DFT results

| formula | space group | theory | compression modulus [GPa] |
|---|---|---|---|
| Al5P3Sb2 | Cm | PET-MAD-S 1.6 (machine-learned potential) | 66 |
| cobalt iridium nickel silicide (CoIrNi<sub>2</sub>Si<sub>8</sub>) | #166 | r2SCAN | 178 |
| InAlO3 | R3c | LDA | 194 |
| scandium tantalum gallium silicide (ScTaGa<sub>2</sub>Si<sub>2</sub>) | #5 | PET-OMAD-S (machine-learned potential) | 121 |
| Sn2GeSi7 | Cm | PET-OMAD-S (machine-learned potential) | 72 |
| Ga<sub>2</sub>Al<sub>2</sub>P<sub>3</sub>Cl<sub>3</sub> | #5 | PET-OMat-S (machine-learned potential) | 54 |
| MgCdZn4O6 | P3m1 | SevenNet-0 (machine-learned potential) | 119 |
| tantalum monoarsenide (TaAs) | #109 | PBE | 176 |